Relaxed structures from a DFT study of interstitial Ni at the Frank partial of vacancy type in Si (Fd-3m)

They can include metastable forms and reference structures, such as a clean host or a free molecule. Learned potentials proposed many of the starting structures, and made any amorphous part.

The defect in the dipole's cell (NiSi616), relaxed in r2SCAN:
617
Lattice="21.269 -20.057 -2.2998 19.0102 20.057 1.6686 0 0 15.3992" pbc="T T T"
Si 31.866 -7.054 -0.558
Si 34.045 -6.055 -0.592
Si 34.06 -3.663 -0.618
Si 29.597 -3.151 -0.615
Si 36.29 -2.791 -0.624
Si 22.996 -13.381 -0.361
Si 23.028 -11.029 -0.365
Si 29.715 -10.592 -0.447
Si 25.257 -10.154 -0.394
Si 25.291 -7.794 -0.393
Si 20.737 -7.296 -0.356
Si 27.481 -6.789 -0.432
Si 27.514 -4.411 -0.415
Si 22.936 -4.205 -0.357
Si 18.597 -1.136 -0.362
Si 18.434 -17.279 -0.34
Si 20.709 -16.523 -0.348
Si 20.74 -14.173 -0.342
Si 16.165 -13.342 -0.304
Si 16.19 -10.974 -0.295
Si 18.474 -10.348 -0.329
Si 18.496 -8.026 -0.336
Si 14.02 -6.885 -0.294
Si 20.734 -4.987 -0.349
Si 14.037 -4.55 -0.329
Si 16.343 -4.171 -0.342
Si 22.767 -1.923 -0.284
Si 11.76 -9.719 -0.197
Si 11.73 -7.331 -0.165
Si 24.874 -1.087 -0.212
Si 7.362 -6.055 -0.087
Si 24.84 1.18 -0.106
Si 7.396 -3.636 -0.044
Si 9.665 -2.888 -0.048
Si 2.824 -0.379 0.042
Si 27.116 1.441 0.037
Si 7.315 0.441 0.129
Si 9.55 -0.348 0.241
Si 30.772 0.292 1.068
Si 33.002 -0.466 1.188
Si 30.745 -3.894 1.319
Si 32.933 -2.89 1.308
Si 13.18 -1.37 1.278
Si 39.707 -0.379 1.302
Si 37.46 0.393 1.278
Si 30.503 2.788 1.309
Si 30.727 -6.322 1.369
Si 15.458 -1.139 1.436
Si 32.799 3.615 1.38
Si 32.893 6.045 1.407
Si 26.37 -13.252 1.537
Si 26.398 -10.875 1.525
Si 28.579 -9.874 1.485
Si 28.617 -7.485 1.48
Si 24.13 -7.123 1.539
Si 26.327 -3.824 1.532
Si 15.431 1.127 1.533
Si 28.553 7.351 1.464
Si 28.523 9.739 1.51
Si 21.861 -17.285 1.574
Si 24.12 -16.486 1.568
Si 17.313 -14.13 1.61
Si 24.142 -14.123 1.56
Si 19.591 -13.424 1.587
Si 19.623 -11.084 1.589
Si 21.878 -10.311 1.564
Si 15.102 -10.105 1.637
Si 21.902 -7.976 1.564
Si 15.105 -7.759 1.625
Si 17.395 -7.246 1.592
Si 17.419 -4.947 1.583
Si 24.137 -4.792 1.556
Si 19.638 -4.226 1.579
Si 12.968 -3.658 1.595
Si 19.612 -1.92 1.571
Si 21.755 -1.145 1.636
Si 17.538 1.949 1.609
Si 26.265 6.917 1.607
Si 21.8 10.36 1.649
Si 24.081 10.982 1.614
Si 24.097 13.343 1.623
Si 12.827 -10.659 1.711
Si 26.097 -1.524 1.711
Si 21.7 1.155 1.688
Si 17.355 4.227 1.681
Si 23.947 4.193 1.665
Si 12.773 4.421 1.74
Si 26.249 4.585 1.652
Si 19.554 5.007 1.673
Si 19.546 7.313 1.677
Si 14.992 7.806 1.715
Si 21.784 8.042 1.656
Si 15.025 10.166 1.715
Si 17.253 11.042 1.686
Si 17.284 13.395 1.682
Si 19.539 14.188 1.661
Si 19.569 16.538 1.667
Si 21.842 17.294 1.66
Si 8.416 -7.001 1.821
Si 10.659 -6.373 1.785
Si 10.664 -3.953 1.835
Si 23.84 1.925 1.8
Si 12.802 6.799 1.754
Si 10.568 10.599 1.767
Si 3.981 -3.55 1.909
Si 6.252 -2.802 1.898
Ni 28.185 2.475 1.911
Si 3.995 2.803 1.943
Si 10.692 3.147 1.933
Si 6.23 3.664 1.935
Si 6.241 6.059 1.909
Si 8.419 7.059 1.877
Si 6.199 -0.388 2.028
Si 3.962 0.409 1.979
Si 27.763 0.15 2.079
Si 10.568 0.68 2.223
Si 29.766 -0.704 2.971
Si 12.606 -0.121 3.145
Si 34.089 0.391 3.142
Si 34.061 -3.663 3.241
Si 29.608 -3.155 3.245
Si 36.29 -2.791 3.228
Si 36.327 -0.397 3.194
Si 31.865 -7.053 3.294
Si 34.045 -6.055 3.264
Si 34.009 2.806 3.265
Si 36.285 3.563 3.255
Si 29.569 3.957 3.338
Si 31.85 7.005 3.345
Si 29.715 -10.592 3.403
Si 27.481 -6.785 3.415
Si 27.515 -4.406 3.432
Si 16.455 -1.902 3.381
Si 29.602 6.376 3.361
Si 18.433 -17.278 3.505
Si 20.708 -16.523 3.5
Si 20.74 -14.172 3.507
Si 22.996 -13.381 3.487
Si 16.18 -13.328 3.543
Si 23.028 -11.028 3.484
Si 18.479 -10.342 3.519
Si 25.257 -10.153 3.455
Si 18.498 -8.023 3.513
Si 25.292 -7.793 3.456
Si 20.738 -7.295 3.493
Si 20.734 -4.988 3.499
Si 14.037 -4.552 3.521
Si 16.342 -4.172 3.507
Si 22.935 -4.208 3.49
Si 18.597 -1.137 3.486
Si 18.544 1.163 3.538
Si 14.222 1.582 3.453
Si 25.173 7.777 3.541
Si 25.172 10.12 3.531
Si 27.446 10.667 3.455
Si 16.197 -10.965 3.553
Si 14.018 -6.887 3.555
Si 22.769 -1.928 3.561
Si 24.878 -1.101 3.632
Si 20.685 1.937 3.603
Si 27.258 3.75 3.645
Si 13.972 3.868 3.64
Si 20.649 4.243 3.593
Si 16.16 4.819 3.616
Si 22.865 4.967 3.588
Si 16.158 7.146 3.632
Si 22.885 7.264 3.577
Si 18.384 7.996 3.607
Si 18.404 10.328 3.606
Si 13.885 10.885 3.645
Si 20.657 11.1 3.579
Si 13.914 13.261 3.633
Si 20.685 13.439 3.581
Si 16.14 14.136 3.609
Si 22.962 14.143 3.556
Si 16.163 16.499 3.602
Si 18.419 17.301 3.595
Si 11.757 -9.722 3.652
Si 11.729 -7.332 3.685
Si 24.855 1.162 3.736
Si 11.667 7.494 3.691
Si 11.705 9.883 3.686
Si 7.361 -6.055 3.763
Si 7.396 -3.636 3.805
Si 9.665 -2.888 3.801
Si 9.56 6.326 3.801
Si 2.823 -0.379 3.891
Si 0.576 0.394 3.867
Si 27.132 1.419 3.918
Si 7.366 2.877 3.863
Si 9.547 3.895 3.851
Si 7.315 0.441 3.979
Si 9.55 -0.348 4.091
Si 30.757 0.348 4.94
Si 32.986 -0.436 5.048
Si 13.181 -1.37 5.127
Si 37.463 0.394 5.13
Si 30.727 -6.323 5.223
Si 30.746 -3.897 5.176
Si 32.924 -2.873 5.16
Si 39.71 -0.378 5.153
Si 30.609 2.888 5.202
Si 32.878 3.644 5.21
Si 28.578 -9.873 5.334
Si 28.616 -7.482 5.328
Si 15.459 -1.139 5.285
Si 32.915 6.065 5.251
Si 28.549 7.342 5.32
Si 21.861 -17.285 5.423
Si 24.12 -16.486 5.417
Si 24.142 -14.122 5.409
Si 19.595 -13.422 5.437
Si 26.37 -13.251 5.386
Si 19.624 -11.083 5.439
Si 26.398 -10.874 5.375
Si 21.878 -10.312 5.414
Si 21.9 -7.979 5.413
Si 17.397 -7.244 5.441
Si 24.127 -7.13 5.389
Si 17.42 -4.946 5.432
Si 24.129 -4.801 5.405
Si 19.639 -4.226 5.427
Si 26.319 -3.846 5.381
Si 12.968 -3.658 5.444
Si 19.613 -1.921 5.419
Si 15.431 1.126 5.382
Si 28.52 9.732 5.36
Si 17.317 -14.126 5.46
Si 15.108 -10.099 5.486
Si 15.108 -7.755 5.475
Si 21.756 -1.148 5.482
Si 21.703 1.151 5.534
Si 17.539 1.948 5.459
Si 17.356 4.227 5.531
Si 23.911 4.188 5.527
Si 19.555 5.007 5.522
Si 26.256 6.921 5.47
Si 19.546 7.313 5.527
Si 21.784 8.042 5.506
Si 21.8 10.36 5.499
Si 17.252 11.043 5.535
Si 24.081 10.982 5.464
Si 24.096 13.344 5.473
Si 17.284 13.395 5.531
Si 19.539 14.188 5.511
Si 19.569 16.538 5.517
Si 21.841 17.294 5.509
Si 12.835 -10.652 5.558
Si 10.659 -6.373 5.635
Si 26.083 -1.555 5.564
Si 23.845 1.916 5.639
Si 12.773 4.421 5.59
Si 26.2 4.594 5.56
Si 12.801 6.799 5.604
Si 14.991 7.807 5.564
Si 15.025 10.166 5.565
Si 10.568 10.6 5.618
Si 8.416 -7.001 5.67
Si 10.664 -3.953 5.684
Si 6.252 -2.801 5.747
Si 8.419 7.06 5.727
Si 3.981 -3.549 5.758
Si 3.962 0.41 5.828
Si 3.996 2.803 5.792
Si 10.692 3.147 5.783
Si 6.231 3.664 5.784
Si 6.241 6.059 5.759
Si 6.199 -0.388 5.878
Si 27.703 0.145 5.887
Si 10.569 0.68 6.073
Si 29.73 -0.674 6.806
Si 36.329 -0.396 7.044
Si 12.606 -0.121 6.994
Si 34.094 0.4 6.996
Si 31.867 -7.054 7.146
Si 34.044 -6.05 7.112
Si 34.057 -3.655 7.088
Si 29.598 -3.141 7.089
Si 36.29 -2.79 7.078
Si 34.027 2.815 7.119
Si 36.298 3.566 7.108
Si 16.457 -1.902 7.231
Si 29.62 3.966 7.168
Si 29.622 6.387 7.221
Si 31.866 7.015 7.193
Si 22.997 -13.381 7.338
Si 23.029 -11.028 7.334
Si 29.715 -10.591 7.253
Si 25.257 -10.154 7.305
Si 25.291 -7.794 7.306
Si 20.738 -7.296 7.343
Si 27.482 -6.787 7.267
Si 20.732 -4.989 7.349
Si 27.513 -4.408 7.283
Si 22.932 -4.211 7.34
Si 18.599 -1.137 7.335
Si 14.222 1.582 7.302
Si 27.446 10.667 7.304
Si 18.44 -17.278 7.358
Si 20.713 -16.522 7.351
Si 20.741 -14.172 7.357
Si 16.184 -13.325 7.394
Si 16.199 -10.962 7.403
Si 18.481 -10.342 7.37
Si 18.498 -8.023 7.363
Si 14.02 -6.885 7.405
Si 14.038 -4.55 7.371
Si 16.343 -4.171 7.357
Si 22.76 -1.932 7.412
Si 18.546 1.163 7.387
Si 27.319 3.675 7.442
Si 20.638 4.242 7.449
Si 22.883 7.264 7.429
Si 25.17 7.782 7.4
Si 25.17 10.124 7.384
Si 20.657 11.101 7.429
Si 20.685 13.44 7.431
Si 22.961 14.145 7.405
Si 18.42 17.301 7.445
Si 11.761 -9.72 7.501
Si 11.731 -7.331 7.534
Si 24.868 -1.108 7.484
Si 20.688 1.936 7.451
Si 13.972 3.867 7.489
Si 16.16 4.819 7.465
Si 22.849 4.966 7.451
Si 16.158 7.146 7.481
Si 11.666 7.494 7.542
Si 18.384 7.996 7.456
Si 11.705 9.883 7.537
Si 18.404 10.328 7.455
Si 13.885 10.883 7.497
Si 13.915 13.259 7.486
Si 16.14 14.136 7.46
Si 16.164 16.499 7.453
Si 7.362 -6.054 7.612
Si 24.836 1.157 7.589
Si 7.396 -3.635 7.655
Si 9.665 -2.887 7.651
Si 2.824 -0.379 7.742
Si 0.578 0.395 7.718
Si 7.366 2.878 7.713
Si 9.547 3.895 7.701
Si 9.559 6.326 7.651
Si 7.316 0.441 7.829
Si 27.114 1.386 7.755
Si 9.551 -0.348 7.941
Si 30.741 0.359 8.784
Si 32.975 -0.43 8.893
Si 30.74 -3.887 9.021
Si 32.92 -2.867 9.008
Si 13.181 -1.37 8.977
Si 39.71 -0.378 9.003
Si 37.464 0.395 8.98
Si 30.725 -6.318 9.07
Si 15.46 -1.139 9.135
Si 30.618 2.901 9.053
Si 32.887 3.65 9.062
Si 32.92 6.07 9.102
Si 26.369 -13.251 9.237
Si 26.398 -10.874 9.225
Si 28.578 -9.873 9.185
Si 28.616 -7.482 9.18
Si 24.126 -7.132 9.239
Si 26.315 -3.852 9.233
Si 15.432 1.126 9.232
Si 28.553 7.348 9.173
Si 28.523 9.737 9.21
Si 21.859 -17.285 9.276
Si 24.118 -16.486 9.269
Si 17.319 -14.126 9.311
Si 24.141 -14.122 9.26
Si 19.596 -13.422 9.287
Si 19.624 -11.083 9.29
Si 21.878 -10.313 9.264
Si 15.109 -10.098 9.337
Si 21.899 -7.98 9.264
Si 15.108 -7.754 9.325
Si 17.398 -7.243 9.292
Si 17.42 -4.945 9.283
Si 24.126 -4.804 9.256
Si 19.638 -4.226 9.278
Si 12.969 -3.658 9.294
Si 19.612 -1.92 9.271
Si 21.755 -1.147 9.335
Si 17.54 1.948 9.308
Si 26.263 6.908 9.312
Si 21.799 10.362 9.349
Si 24.079 10.988 9.314
Si 24.096 13.347 9.322
Si 12.836 -10.651 9.409
Si 26.07 -1.566 9.419
Si 21.698 1.153 9.387
Si 17.35 4.226 9.382
Si 23.94 4.189 9.366
Si 12.773 4.421 9.439
Si 26.245 4.574 9.358
Si 19.546 5.007 9.374
Si 19.544 7.314 9.377
Si 14.992 7.806 9.415
Si 21.782 8.044 9.356
Si 15.026 10.165 9.415
Si 17.253 11.042 9.386
Si 17.285 13.395 9.382
Si 19.539 14.188 9.361
Si 19.569 16.538 9.367
Si 21.842 17.294 9.359
Si 8.416 -6.999 9.52
Si 10.66 -6.372 9.484
Si 10.665 -3.953 9.534
Si 23.84 1.919 9.494
Si 12.802 6.799 9.454
Si 10.568 10.599 9.469
Si 3.981 -3.549 9.609
Si 6.252 -2.801 9.597
Si 3.994 2.804 9.643
Si 10.692 3.147 9.633
Si 6.23 3.664 9.634
Si 6.24 6.059 9.609
Si 8.418 7.06 9.577
Si 6.2 -0.387 9.728
Si 27.686 0.135 9.737
Si 3.963 0.41 9.678
Si 10.569 0.68 9.923
Si 29.723 -0.673 10.651
Si 12.607 -0.121 10.844
Si 34.088 0.4 10.843
Si 34.056 -3.654 10.936
Si 29.596 -3.14 10.938
Si 36.289 -2.79 10.927
Si 36.325 -0.396 10.892
Si 31.866 -7.053 10.992
Si 34.043 -6.049 10.96
Si 34.033 2.815 10.97
Si 36.301 3.566 10.959
Si 29.619 3.97 11.013
Si 31.868 7.016 11.044
Si 29.715 -10.591 11.103
Si 27.481 -6.787 11.118
Si 27.512 -4.408 11.135
Si 16.456 -1.901 11.081
Si 29.624 6.39 11.072
Si 18.429 -17.279 11.215
Si 20.706 -16.523 11.205
Si 20.739 -14.173 11.209
Si 22.996 -13.381 11.189
Si 16.183 -13.327 11.245
Si 23.028 -11.029 11.185
Si 18.48 -10.342 11.22
Si 25.256 -10.154 11.156
Si 18.498 -8.023 11.214
Si 25.291 -7.794 11.157
Si 20.738 -7.296 11.194
Si 20.732 -4.989 11.2
Si 14.038 -4.55 11.221
Si 16.344 -4.171 11.207
Si 22.932 -4.21 11.192
Si 18.599 -1.136 11.187
Si 18.544 1.164 11.238
Si 14.223 1.582 11.152
Si 25.171 7.784 11.237
Si 25.171 10.125 11.227
Si 27.447 10.67 11.154
Si 16.199 -10.963 11.254
Si 14.02 -6.884 11.255
Si 22.759 -1.931 11.267
Si 24.867 -1.106 11.343
Si 20.685 1.938 11.302
Si 27.316 3.679 11.28
Si 13.971 3.867 11.341
Si 20.644 4.244 11.292
Si 16.159 4.818 11.317
Si 22.858 4.968 11.285
Si 16.158 7.145 11.332
Si 22.884 7.265 11.275
Si 18.384 7.996 11.307
Si 18.404 10.328 11.306
Si 13.885 10.885 11.345
Si 20.657 11.101 11.279
Si 13.914 13.261 11.334
Si 20.685 13.439 11.281
Si 16.141 14.136 11.31
Si 22.962 14.145 11.256
Si 16.164 16.5 11.302
Si 18.42 17.301 11.295
Si 11.761 -9.719 11.352
Si 11.731 -7.331 11.384
Si 24.837 1.159 11.442
Si 11.667 7.493 11.391
Si 11.705 9.882 11.386
Si 7.362 -6.054 11.462
Si 7.396 -3.636 11.505
Si 9.665 -2.887 11.501
Si 9.559 6.326 11.501
Si 2.825 -0.379 11.591
Si 0.579 0.395 11.567
Si 27.115 1.389 11.604
Si 7.366 2.878 11.562
Si 9.547 3.895 11.551
Si 7.316 0.441 11.679
Si 9.551 -0.348 11.79
Si 30.737 0.353 12.632
Si 32.972 -0.435 12.74
Si 13.181 -1.37 12.827
Si 37.464 0.395 12.827
Si 30.726 -6.321 12.918
Si 30.742 -3.893 12.867
Si 32.92 -2.872 12.857
Si 39.71 -0.378 12.851
Si 30.623 2.897 12.884
Si 32.887 3.646 12.911
Si 28.578 -9.874 13.034
Si 28.616 -7.484 13.03
Si 15.459 -1.139 12.985
Si 32.919 6.068 12.953
Si 28.552 7.351 13.021
Si 21.861 -17.285 13.125
Si 24.12 -16.486 13.118
Si 24.142 -14.123 13.11
Si 19.59 -13.425 13.139
Si 26.37 -13.251 13.086
Si 19.621 -11.086 13.141
Si 26.398 -10.874 13.075
Si 21.876 -10.313 13.115
Si 21.899 -7.979 13.114
Si 17.398 -7.243 13.142
Si 24.126 -7.129 13.09
Si 17.421 -4.945 13.133
Si 24.129 -4.8 13.107
Si 19.639 -4.225 13.129
Si 26.318 -3.844 13.086
Si 12.968 -3.658 13.144
Si 19.612 -1.919 13.122
Si 15.431 1.127 13.083
Si 28.523 9.739 13.06
Si 17.31 -14.132 13.164
Si 15.109 -10.099 13.187
Si 15.109 -7.754 13.175
Si 21.754 -1.144 13.187
Si 21.699 1.156 13.237
Si 17.539 1.948 13.159
Si 17.356 4.227 13.231
Si 23.931 4.196 13.21
Si 26.228 4.595 13.184
Si 19.555 5.007 13.223
Si 26.259 6.921 13.153
Si 19.546 7.313 13.226
Si 21.784 8.042 13.205
Si 21.801 10.36 13.199
Si 17.253 11.042 13.235
Si 24.081 10.984 13.163
Si 24.096 13.345 13.172
Si 17.285 13.395 13.231
Si 19.54 14.188 13.211
Si 19.57 16.538 13.217
Si 21.842 17.294 13.209
Si 12.836 -10.651 13.259
Si 10.66 -6.373 13.334
Si 26.085 -1.552 13.271
Si 23.839 1.927 13.343
Si 12.772 4.42 13.29
Si 12.802 6.798 13.303
Si 14.992 7.805 13.264
Si 15.026 10.165 13.264
Si 10.568 10.599 13.316
Si 8.416 -6.999 13.37
Si 10.664 -3.953 13.384
Si 6.252 -2.802 13.447
Si 8.419 7.06 13.427
Si 3.981 -3.55 13.459
Si 3.963 0.41 13.528
Si 3.995 2.804 13.493
Si 10.691 3.147 13.482
Si 6.231 3.664 13.484
Si 6.24 6.059 13.459
Si 6.199 -0.388 13.578
Si 27.703 0.156 13.597
Si 10.568 0.68 13.773
Si 29.724 -0.693 14.503
Si 36.327 -0.396 14.737
Si 12.606 -0.121 14.694
Si 34.09 0.393 14.688
Si 33.997 2.806 14.839
Si 36.277 3.561 14.818
Si 29.624 3.971 14.829
Si 16.455 -1.901 14.931
Si 29.627 6.39 14.915
Si 31.868 7.017 14.895
Si 14.222 1.582 15.002
Si 27.446 10.669 15.003
Si 18.544 1.164 15.088
Si 27.321 3.722 15.101
Si 20.648 4.244 15.145
Si 22.865 4.966 15.14
Si 22.885 7.263 15.127
Si 25.172 7.779 15.089
Si 25.172 10.122 15.079
Si 20.657 11.1 15.129
Si 20.685 13.439 15.131
Si 22.962 14.143 15.106
Si 18.42 17.301 15.144
Si 20.685 1.938 15.153
Si 13.972 3.867 15.19
Si 16.161 4.819 15.166
Si 16.159 7.146 15.181
Si 11.667 7.494 15.241
Si 18.384 7.996 15.156
Si 11.705 9.883 15.235
Si 18.404 10.328 15.155
Si 13.885 10.883 15.194
Si 13.915 13.259 15.181
Si 16.141 14.136 15.159
Si 16.164 16.499 15.151
Si 0.577 0.394 15.417
Si 7.366 2.877 15.412
Si 9.547 3.895 15.401
Si 9.559 6.326 15.35
